DFT results

Sn2GeSi (space group R3m) was studied in PET-MAD-S 1.6 (machine-learned potential), where its volume equals 28.2 Å³ per atom.
Within DFT (PBEsol), Ti3Ta2Co4Cu (space group #99) is found to have a volume of 13.3 Å³ per atom.
HfV3O8 (space group C2/m) was studied in DFT-LDA, where its magnetic moment equals 0.25 μB per atom.
GaAl5N3As3 (space group #156) was studied in DFT (PBEsol), where its formation energy equals -0.48 eV per atom.
SrHf7 (space group Pmm2) (+2.25% biaxial strain in the (001) plane) was studied in DFT (PBEsol), where its longest distance from Hf to its first shell of neighbours equals 3.397 Å and its strain normal to the (001) plane equals -1.522 %.
B1 CsBr was studied in DFT (PBEsol), where its density equals 3.804 g/cm³, its mean distance to the nearest neighbour equals 3.595 Å, its lattice constant a equals 7.189 Å and its mean distance from the Cs site to its 6 nearest neighbours equals 3.595 Å. When it is measured, a = 7.23 Å (β, rock-salt). When CsBr (cubic, Pm-3m) is measured, the density is 4.44 g/cm³.
Within r2SCAN meta-GGA, ordered Si0.5Ge0.125Sn0.375 (space group #8) (remark: doubtful: the gap is so narrow that the bands may be inverted) is found to have a hole mass (harmonic mean over directions) of 0.105 m_e.
TaMo5 (space group #10) was studied in BLYP, where its volume equals 16.7 Å³ per atom.
Within MACE-MPA-0 (machine-learned potential), alpha-quartz SiO2 is found to have an energy relative to the P41212 structure of 8.87 meV/atom.
TiSiO4 (space group #14) was studied in r2SCAN meta-GGA, where its electron effective mass equals 1.57 electron masses.
Within DFT (PBE), SmFeAl (space group #38) is found to have a volume of 18.9 Å³ per atom.
zinc-blende FeN (space group F-43m) (+1.6% uniaxial strain along [110], other dimensions held) was studied in DFT (PBEsol), where its density of states within about 0.2 eV of the Fermi level equals 0.657 states/eV per atom, its mean Fermi velocity equals 3.645 10⁵ m/s, its energy relative to the unstrained cell equals 3.113 meV/atom and its uniaxial stress, positive in tension equals 6.689 GPa.
LiCd (space group Pm-3m) was studied in PBE+D3(BJ), where its density of states within about 0.2 eV of the Fermi level equals 0.310 states/eV per atom and its mean Fermi velocity equals 11.17 10⁵ m/s.
Within DFT (PBE), LaAg (space group #221) is found to have a density of states within about 0.2 eV of the Fermi level of 1.063 states/eV per atom and a mean Fermi velocity of 4.538 10⁵ m/s.
Within DFT (PBEsol), ordered PbS0.25Se0.75 (space group #123) (-4.5% uniaxial strain along [001]) is found to have a mean transverse strain of 0.194 %.
Within DFT-LDA, Na2CdSnSe4 (space group #12) (-0.75% biaxial strain in the (010) plane) is found to have an energy relative to the unstrained cell of 0.665 meV/atom and a mean in-plane stress, positive in tension of -0.627 GPa.
BaSrMn2O6 (space group #187) was studied in DFT (PBE) (remark: not the ground state), where its largest spin moment on one atom equals 2.721 μB.
NbV4Si3 (space group #140) was studied in rev-vdW-DF2, where its formation energy equals -0.46 eV per atom.
Ge2Sb2Se5 (space group Cm) was studied in MACE-MPA-0 (machine-learned potential), where its volume equals 27.7 Å³ per atom.
Within DFT (PBE), ScCoAl (space group Amm2) is found to have a volume of 15.5 Å³ per atom.
Sr2OI2 (space group #65) was studied in DFT (PBEsol) (remark: doubtful), where its hole mass (harmonic mean over directions) equals 0.523 m_e.
Within PET-OMat-S (machine-learned potential), CoNiSi2 (space group P4/mmm) (-3.6% biaxial strain in the (100) plane, other dimensions held) is found to have an energy relative to the unstrained cell of 39.33 meV/atom and a mean in-plane stress, positive in tension of -17.54 GPa.
Within r2SCAN+rVV10, Hf3SSe5 (space group #156) is found to have a computed smallest direct gap of 1.585 eV.
Within PW91, CoP3 (space group Im-3) (remark: doubtful) is found to have a density of states within about 0.4 eV of the Fermi level of 0.049 states/eV per atom.